First-principles data

formula	system	functional	remark	estimated outward kinetic energy E_k retained by the aluminum atom after ejection by a recoil of 5.462 eV [eV]	estimated outward kinetic energy E_k retained by the aluminum atom after ejection by a recoil of 6.345 eV [eV]
bare (110) face of Al	recoil ejection of Al from the surface, out-of-plane outward kick to Al, surface bonds 11 Al-Al, 1.28 Å below the highest atom, 0.90 nm² cell, T 0 K	r2SCAN molecular dynamics	not checked against measurements	0.23	1.28